When tetragonal TiPt5P (space group No. 123) (biaxially strained by +1% in the (001) plane) is calculated with DFT (PBEsol), the DOS near EF (about ±0.2 eV) is 0.642 states/eV per atom, the energy difference ΔE with respect to the unstrained lattice is 3.278 meV per atom and the ⟨σ∥⟩ (tension positive) is 3.245 GPa.
When Sc3Pd2Al4 (space group P-6) is calculated with rev-vdW-DF2, the DOS near EF (about ±0.2 eV) is 0.378 states/eV per atom.
When Cu2RhCo4Ni (space group P4/mmm) is calculated with DFT (r2SCAN), the DOS near EF (about ±0.2 eV) is 0.878 states/eV per atom, the spin polarization near EF is -67.81 %, the elastic stiffness coefficient c11 is 60.83 GPa, the elastic stiffness coefficient c12 is 311.9 GPa, the elastic stiffness coefficient c13 is 156.8 GPa and the elastic stiffness coefficient c33 is 278.7 GPa.
When trigonal Sc2Ti3N4 (space group No. 164) (biaxially strained by -1% in the (0001) plane) is calculated with optPBE-vdW, the DOS near EF (about ±0.2 eV) is 0.476 states/eV per atom, the energy difference ΔE with respect to the unstrained lattice is 3.467 meV per atom and the ⟨σ∥⟩ (tension positive) is -4.644 GPa.
We ran DFT (PBEsol) on LaCoSi (space group P4/nmm) and found that its DOS near EF (about ±0.2 eV) is 0.511 states/eV per atom, its spin polarization near EF is 35.07 % and its maximum local spin moment is 0.367 μB.
We ran DFT (r2SCAN) on PbSnGePAs (space group P1) and found that its DOS near EF (about ±0.2 eV) is 0.160 states/eV per atom, its arithmetic mean of the Voigt and Reuss shear moduli is 12.92 GPa, its VRH Young's modulus is 35.49 GPa, its Poisson's ratio from the Hill-averaged bulk and shear moduli is 0.373, its vL (polycrystal) is 3.197 km/s and its vt (polycrystal) is 1.438 km/s.
We ran DFT-LDA on Pt4AgPdPb2 (space group I4/mmm) and found that its DOS near EF (about ±0.2 eV) is 0.476 states/eV per atom.
We ran r²SCAN+SOC on tetragonal SrPt2PbGe (space group No. 129) and found that its DOS near EF (about ±0.2 eV) is 0.459 states/eV per atom.
When orthorhombic TaCu (space group No. 63) is calculated with DFT (PBEsol), the DOS near EF (about ±0.2 eV) is 0.712 states/eV per atom, the mean magnitude of the group velocity on the Fermi surface is 3.679 10⁵ m/s, the arithmetic mean of the Voigt and Reuss shear moduli is 59.96 GPa, the VRH Young's modulus is 163.0 GPa, the Poisson's ratio from the Hill-averaged bulk and shear moduli is 0.359 and the vL (polycrystal) is 4.422 km/s.
When hexagonal Hf6NiAs2 (space group No. 189) is calculated with DFT (PBEsol), the DOS near EF (about ±0.2 eV) is 0.636 states/eV per atom.
We ran DFT (r2SCAN) on Sc4Ag2ZnAl (space group R-3m) and found that its DOS near EF (about ±0.2 eV) is 0.728 states/eV per atom, its arithmetic mean of the Voigt and Reuss shear moduli is 36.00 GPa, its VRH Young's modulus is 94.66 GPa, its elastic stiffness coefficient c11 is 149.9 GPa, its elastic stiffness coefficient c12 is 62.26 GPa and its elastic stiffness coefficient c13 is 43.29 GPa.
We ran MS-PBEl on tetragonal La2Pd4Al3Si (space group No. 115) (remark: doubtful) and found that its DOS near EF (about ±0.2 eV) is 0.618 states/eV per atom.
When NbCo4Ru5 (space group P4/mmm) is calculated with DFT (r2SCAN), the DOS near EF (about ±0.2 eV) is 1.165 states/eV per atom, the spin polarization near EF is -4.67 % and the maximum local spin moment is 1.488 μB.
When hcp Sn (space group No. 194) is calculated with hybrid DFT (HSE06), the DOS near EF (about ±0.2 eV) is 0.434 states/eV per atom and the mean magnitude of the group velocity on the Fermi surface is 14.45 10⁵ m/s.
When tetragonal AgIn6Sb (space group No. 123) is calculated with MS0, the DOS near EF (about ±0.2 eV) is 0.435 states/eV per atom.
When cubic TiVO3 (space group No. 221) is calculated with PBEsol+U (remark: not the ground state), the DOS near EF (about ±0.2 eV) is 0.235 states/eV per atom, the spin polarization near EF is 99.27 % and the maximum local spin moment is 1.623 μB.